DFT results

Within r2SCAN, tetragonal YSc4N5 (space group I4/m) (ε_biax = -2% in the (110) plane) is found to have an energy relative to the unstrained cell of 14.24 meV/atom and a mean in-plane stress, positive in tension of -9.807 GPa. Within PET-OMat-S (machine-learned potential), tetragonal ordered Al0.5Ga0.5P (space group P-4m2) ((001) biaxial strain, ε_∥ = -3%, ε_⊥ = 0) is found to have an energy relative to the unstrained cell of 22.51 meV/atom and a mean in-plane stress, positive in tension of -6.134 GPa. Within r2SCAN, WMoO6 (space group Imma) (+1.5% uniaxial strain along [010]) (remark: doubtful) is found to have an energy relative to the unstrained cell of 4.385 meV/atom. zinc-blende BP (space group F-43m) (+3% biaxial strain in the (001) plane, other dimensions held) was studied in LDA, where its energy relative to the unstrained cell equals 26.30 meV/atom and its mean in-plane stress, positive in tension equals 11.69 GPa. Within PBEsol, orthorhombic TlInSeTe (space group Ima2) (ε_biax = -1% in the (010) plane) is found to have an energy relative to the unstrained cell of 1.296 meV/atom and a mean in-plane stress, positive in tension of -0.602 GPa. Ni4AuCuSn2 (space group Amm2) (-1% uniaxial strain along [100]) was studied in SevenNet-l3i5 (machine-learned potential), where its energy relative to the unstrained cell equals 0.425 meV/atom and its uniaxial stress, positive in tension equals -0.977 GPa. Within PET-OMat-S (machine-learned potential), rhombohedral Pb2HfTiO6 (space group R3m) (ε_biax = +1% in the (11-20) plane) is found to have an energy relative to the unstrained cell of 1.642 meV/atom and a mean in-plane stress, positive in tension of 1.894 GPa. Within PBE, wurtzite cadmium telluride (+1.5% strain along [1-100], no Poisson relaxation) is found to have an energy relative to the unstrained cell of 1.411 meV/atom and a uniaxial stress, positive in tension of 0.819 GPa. Within PET-OMat-S (machine-learned potential), monoclinic silver phosphate (space group C2/c) (ε_biax = -1% in the (010) plane) is found to have an energy relative to the unstrained cell of 0.664 meV/atom and a mean in-plane stress, positive in tension of -0.731 GPa. Within PET-OMat-S (machine-learned potential), monoclinic ordered NiGe0.25Si0.75 (space group Pm) ([001], [100] shear strain component = +3.38%) is found to have an energy relative to the unstrained cell of 5.164 meV/atom and a shear stress of 3.913 GPa. orthorhombic InAl2As2Sb (space group Imm2) (uniaxial [010] strain of +1.6%) was studied in PET-OMAD-S (machine-learned potential), where its energy relative to the unstrained cell equals 1.523 meV/atom and its uniaxial stress, positive in tension equals 1.202 GPa. Within PET-OMat-S (machine-learned potential), 33R-silicon carbide (uniaxial [1-100] strain of -2%) is found to have an energy relative to the unstrained cell of 6.032 meV/atom and a uniaxial stress, positive in tension of -9.275 GPa. Within PET-MAD-S 1.6 (machine-learned potential), Al2PAs (space group P3m1) (-3% uniaxial strain along [0001]) is found to have an energy relative to the unstrained cell of 9.219 meV/atom and a uniaxial stress, positive in tension of -4.576 GPa. Al5P3As2 (space group I-4m2) (-1.5% biaxial strain in the (110) plane) was studied in r2SCAN, where its energy relative to the unstrained cell equals 4.068 meV/atom and its mean in-plane stress, positive in tension equals -2.058 GPa. Within PET-MAD-S 1.6 (machine-learned potential), cubic cobalt diselenide (uniaxial [111] strain of +2%) is found to have an energy relative to the unstrained cell of 2.664 meV/atom and a uniaxial stress, positive in tension of 2.613 GPa. triclinic CdSnSiGeO7 (space group P1) (uniaxial [010] strain of +1.2%) was studied in PBEsol, where its energy relative to the unstrained cell equals 0.648 meV/atom and its uniaxial stress, positive in tension equals 1.521 GPa.